Calculated properties

Formula; System; Theory; Remark; Mean energy of the Sb p level in the conduction band (above the valence band edge) [eV]; Bottom of the Sb p level in the conduction band (above the valence band edge) [eV]; Top of the Sb p level in the conduction band (above the valence band edge) [eV]; Filling of the Sb p level in the conduction band [%]; Share on Sb of the Sb p level in the conduction band [%]
InGaZnO4 (R3m) with Sb on 11.1% of the Ga sites (1.4×10²¹ cm⁻³); crystal with Ga and Zn in separate layers, periodic array of neutral dopants, at the undoped r2SCAN lattice, site symmetry m, no spin-orbit coupling; LAK on r2SCAN geometries; "not checked against measurements; another form is close in energy, and other methods may prefer it"; 4.84; 4.59; 5.41; 0.0; 34